At the r2SCAN+rVV10 level, a vacuum-separated Hf0.5Zr0.5O2 (110) slab containing 8 cation planes and constructed from the non-centrosymmetric orthorhombic structure (space group Pca2_1) (5 H2O adsorbed for every 37 Å² of each face, alternately stacked Hf and Zr planes, polar direction parallel to c) (remark: not checked against measurements; rough) shows an energy of a triplet state above the singlet of 4.9 eV.
According to r2SCAN+rVV10, a free-standing (011) film of 8 cation layers cut from polar orthorhombic (Pca21) HfO2 (polar axis c, with 2 × (O replaced by 2 F) on each face per 37 Å² cell) (remark: not checked against measurements; rough) has an energy of a triplet state above the singlet of 5.0 eV.
At the r2SCAN+rVV10 level, a substrate-free ZrO2 film 2 cation layers thick, cut parallel to the (101) plane of the tetragonal P42/nmc crystal (indexing cell 3.6 Å × 3.6 Å × 5.2 Å, H2O uptake of 4 per 45 Å² per side) (remark: not checked against measurements; rough) shows an energy of a triplet state above the singlet of 5.3 eV.